r2SCAN+rVV10 gives antipolar orthorhombic Pbca HfO<sub>2</sub> (0% biaxial strain relative to the polar phase's (011) plane, lowest-energy orientation for this phase) (remark: not checked against measurements) a film energy relative to the polar orthorhombic phase (Pca2_1) film of -19.3 meV per formula unit.